First-principles data

MACE-MPA-0 (machine-learned potential) run on YSc2Al2N5 (space group R-3m) finished: elastic modulus C44 = 121.1 GPa, Poisson's ratio (Voigt–Reuss–Hill average) = 0.248, longitudinal sound speed in the polycrystalline material = 8.924 km s⁻¹, transverse wave speed cT in a polycrystalline solid = 5.165 km s⁻¹, Debye temperature ΘD from the average sound velocity = 769.9 K
PET-OMAD-S (machine-learned potential) run on MoAl2 (space group I4_1/amd), +2% (001) biaxial strain finished: E(ε) − E(0) = 7.540 meV atom⁻¹, average of the two in-plane principal stresses (tension taken as positive) = 4.012 GPa
LDA run on Ta3VO10 (space group Pm) (remark: doubtful) finished: CBM effective mass = 1.66 m_0
GGA-PBE run on V3Co3C (space group Fd-3m) finished: formation enthalpy = -0.25 eV/atom
rev-vdW-DF2 run on ZnSn2GeO4 (space group Cm) finished: CBM effective mass = 0.46 m_0
GFN1-xTB (tight binding) run on LiMo3S6 (space group P-3m1), at 3 GPa finished: density of states within about 0.2 eV of the Fermi energy = 0.628 states/eV per atom
GGA-PBEsol run on SrSc2PbO6 (space group P4/mmm), at 3 GPa finished: unit-cell edge length a = 4.048 Å, c-axis length = 8.121 Å, density ρ = 5.999 g/cm³, average nearest-neighbor distance ⟨dNN⟩ = 2.188 Å
GGA-PBE run on Zr3Se5S, 2D slab, constrained to the Sn3Se5S lattice finished: average nearest-neighbor distance ⟨dNN⟩ = 2.652 Å, out-of-plane distance between the outermost atoms = 3.131 Å, average nearest-neighbor distance at the 6-coordinate Zr site = 2.693 Å
PET-OMat-S (machine-learned potential) run on Hf3TiN4 (space group C2/m) finished: volume per atom = 11.2 Å³ per atom
rigid-ion Morse (force field) run on Ba2SnTiO6 (space group Amm2), +1.5% uniaxial deformation along [001], cell otherwise fixed (remark: doubtful) finished: E(ε) − E(0) = 2.638 meV atom⁻¹, σ (uniaxial, tension positive) = 4.118 GPa
GGA-PBEsol run on ordered Sn0.125Si0.875C (space group P3m1) finished: volume per atom = 11.0 Å³ per atom
GGA-PBE run on PtNiSi2 (space group Pmc2_1), -3.6% uniaxial deformation along [010], cell otherwise fixed finished: calculated bandgap energy = 0.00 eV
GFN1-xTB (tight binding) run on ordered Sn0.25Si0.75 (space group P-4m2) finished: volume per atom = 24.1 Å³ per atom
WC run on GeSb2S4 (space group I-4m2), at 4 GPa finished: volume per atom = 21.7 Å³ per atom
rSCAN run on ZrSnSSe3, 2D slab, +3.6% uniaxial strain along the shortest lattice vector, other dimensions fixed (remark: doubtful) finished: work function = 6.38 eV
GGA-PBEsol run on AgCuBr2 (space group P3m1) finished: volume per atom = 25.1 Å³ per atom
PET-OMat-S (machine-learned potential) run on ZrN (space group P6_3/mmc), +2.25% (10-10) biaxial strain finished: E(ε) − E(0) = 17.49 meV atom⁻¹, average of the two in-plane principal stresses (tension taken as positive) = 9.909 GPa
GGA-PBE run on Mg2SnSe6S, sheet (remark: doubtful) finished: conduction band minimum below the vacuum level = 4.53 eV
GGA-PBEsol run on MgZnSnSe4 (space group I-4) finished: formation enthalpy = -0.64 eV/atom
GFN1-xTB (tight binding) run on V4NbN5 (space group R-3m) (remark: without LO-TO splitting) finished: ω_max(Γ) = 462 cm-1
HSE run on BaAl2TiO6 (space group P4/mmm) finished: calculated direct gap Eg,dir = 1.726 eV
GGA-PBE run on Fe5Co2PdNi2 (space group P4/mmm), +0.75% axial strain in the [001] direction (remark: doubtful) finished: E(ε) − E(0) = 0.329 meV atom⁻¹
HSE run on willemite-II Si3N4 (space group I-43d) finished: calculated direct gap Eg,dir = 5.661 eV [experiment: Si3N4 (γ, spinel, Fd-3m): band gap = 5.05 eV (direct)]
GGA-PBEsol run on NaLiMo2O4 (space group C2/m), -1.6% (100) biaxial strain (remark: doubtful) finished: density of states within about 0.2 eV of the Fermi energy = 0.107 states/eV per atom